With r²SCAN, we obtain for ScLu3Ge4 (space group Cm, monoclinic) ((010) biaxial strain, ε = +2%) a longest Ge bond length in the first coordination shell of 3.212 Å and a strain perpendicular to the (010) plane of -1.091 %.
Calculations on Hg3GeO4 (space group P1, triclinic) ((100) biaxial strain, ε = -1.5%) with r2SCAN+D3(BJ) yield a longest Ge bond length in the first coordination shell of 1.779 Å and a strain perpendicular to the (100) plane of 1.415 %.
Calculations on copper germanium sulphide (space group Imm2, orthorhombic) with r²SCAN yield a longest Ge bond length in the first coordination shell of 2.357 Å.
With r²SCAN, we obtain for ordered Ge0.8Si0.2C (space group Cm, monoclinic) (uniaxially strained by +1% along [010]) a longest Ge bond length in the first coordination shell of 2.021 Å and a strain averaged over the two transverse directions of -0.206 %.
With r²SCAN, we obtain for Ni2LaGe (space group Cmcm, orthorhombic) ((001) biaxial strain, ε = -0.8%) a longest Ge bond length in the first coordination shell of 2.447 Å and a strain perpendicular to the (001) plane of 0.891 %.
With r2SCAN+rVV10, we obtain for Ge2Si3C7 (space group Amm2, orthorhombic) (under an applied pressure of 3 GPa) (remark: doubtful: the result may have an error that comes from the set-up or the analysis) a longest Ge bond length in the first coordination shell of 1.854 Å.
With r²SCAN, we obtain for calcium metagermanate wollastonite (space group P-1, triclinic) ((001) biaxial strain, ε = +1.6%) a longest Ge bond length in the first coordination shell of 1.807 Å and a strain perpendicular to the (001) plane of -1.236 %.
Calculations on ZrTi3Co2Ni2Ge4 (space group Pm) (at 6 GPa) with r²SCAN yield a longest Ge bond length in the first coordination shell of 2.728 Å and a relative volume variation of -3.221 %.
With r2SCAN+D3(BJ), we obtain for GeS (space group Imma) (at 3 GPa) a longest Ge bond length in the first coordination shell of 2.421 Å and a relative volume variation of -9.306 %.
With r²SCAN, we obtain for ZrAl4GeS10 (space group Amm2, orthorhombic) a longest Ge bond length in the first coordination shell of 2.557 Å.
With HSE06+D3, we obtain for SnGeS2Se2 (space group Cm) (+2% biaxial strain in the (100) plane) a longest Ge bond length in the first coordination shell of 2.567 Å and a strain perpendicular to the (100) plane of -1.422 %.
With r²SCAN, we obtain for AuCs3Ge4 (space group Pmmn, orthorhombic) ((001) biaxial strain, ε = +2.4%) a longest Ge bond length in the first coordination shell of 2.740 Å and a strain perpendicular to the (001) plane of -0.554 %.
With r²SCAN, we obtain for SnGe5 (space group Cm, monoclinic) (remark: doubtful: the cell may not be fully relaxed) a longest Ge bond length in the first coordination shell of 2.632 Å.
Calculations on Nb2Zr2Ge3 (space group C2/m, monoclinic) ((001) biaxial strain, ε = +0.75%) with r²SCAN yield a longest Ge bond length in the first coordination shell of 2.996 Å and a strain perpendicular to the (001) plane of -0.465 %.
Calculations on W2Si3Ge (space group Amm2) (-2.4% uniaxial strain along [100]) with r²SCAN yield a longest Ge bond length in the first coordination shell of 2.657 Å and a strain averaged over the two transverse directions of 0.353 %.
With r²SCAN, we obtain for NiPd3Ti2Ge3 (space group Amm2, orthorhombic) ((001) biaxial strain, ε = +1.5%) a longest Ge bond length in the first coordination shell of 2.855 Å and a strain perpendicular to the (001) plane of -1.421 %.
With PBEsol, we obtain for HgGeSe (space group Pmn2_1, orthorhombic) ((001) biaxial strain, ε = +1.2%) (remark: doubtful) a longest Ge bond length in the first coordination shell of 3.015 Å.
With r²SCAN, we obtain for ordered Sn0.5Si1.5GeC (space group Cm, monoclinic) (under an applied pressure of 6 GPa) a longest Ge bond length in the first coordination shell of 2.676 Å and a relative volume variation of -5.168 %.
With r²SCAN, we obtain for SnGe2SiO8 (space group Cmmm) a longest Ge bond length in the first coordination shell of 1.910 Å.
Calculations on Ag2BaGeSSe3 (space group Cm, monoclinic) (uniaxially strained by -0.75% along [100]) with HSE06 yield a longest Ge bond length in the first coordination shell of 2.355 Å and a strain averaged over the two transverse directions of 0.191 %.
With r²SCAN, we obtain for Ag3GeS4 (space group Pmn2_1, orthorhombic) (uniaxially strained by -2% along [001]) a longest Ge bond length in the first coordination shell of 2.235 Å and a strain averaged over the two transverse directions of 0.749 %.
With PBEsol, we obtain for dicobalt germanide (space group Pnma, orthorhombic) (uniaxially strained by -0.8% along [010]) a longest Ge bond length in the first coordination shell of 2.640 Å and a strain averaged over the two transverse directions of 0.246 %.
With r²SCAN, we obtain for GeSi6C (space group Amm2, orthorhombic) a longest Ge bond length in the first coordination shell of 2.368 Å.
With r²SCAN, we obtain for PdGe2 (space group Cmce, orthorhombic) (uniaxially strained by +1.5% along [001]) a longest Ge bond length in the first coordination shell of 2.670 Å and a strain averaged over the two transverse directions of -0.487 %.